First-principles data

Compound & Symmetry & Method & Remark & Net magnetic moment [μB/atom] \\
\hline
TiCl2F & P4_2/mmc & r²SCAN+U & the magnetic order is undecided & 0.25 \\